Simulation summary

Calculations on Sb2InGaS6 (R3) with r2SCAN meta-GGA (remark: doubtful: the cell and its end members may not have kept one structure) yield a SbInS3–SbGaS3 mixing energy (R3c endmembers as reference) of 5.620 meV/atom.